[TASK] vacant O site near the interface of orthorhombic-phase Hf0.5Zr0.5O2(100) on amorphous Al2O3, 2.1 Å from interface 1 on the o-Hf0.5Zr0.5O2 side, site with 2 Hf and 1 Zr neighbours (remark: one site in one model; the same calculation in HSE06 missed its lab check): effective correlation energy U (charge +1) = 0.33 eV, effective correlation energy U (charge 0) = 0.91 eV, effective correlation energy U (charge -1) = -0.30 eV
[r²SCAN] interstitial-type H defect near the interface of a monoclinic ZrO2(001) layer on non-crystalline SiO2, amorphous SiO2 layer, 6.8 Å away from interface 2, bonded to 1 oxygen when the charge is +1 and to 1 silicon when it is -1 (remark: one site in one model; its depth differs with its charge; the same calculation in HSE06 missed its lab check): effective correlation energy U (charge 0) = -1.12 eV
[r²SCAN] V_Ga near the HfO2/GaN(0001) interface, 3.5 Å into the GaN from interface 1 (Ga-face (0001) GaN against HfO2), site bonded to 4 N (remark: one site in one model; the same calculation in HSE06 missed its lab check): effective correlation energy U (charge -2) = 0.48 eV
[TASK] gallium vacancy near the interface of SiO2 with the two polar faces of GaN, 0.6 Å inside GaN from its Ga-polar (0001) interface with SiO2 (interface 1), bonded to 3 N and 1 O (remark: one site in one model; includes a wider rearrangement of the stack; the carrier is trapped on other atoms nearby; not converged with the cell's size; the same calculation in HSE06 missed its lab check): effective correlation energy U (charge +3) = 1.63 eV, effective correlation energy U (charge +2) = -0.95 eV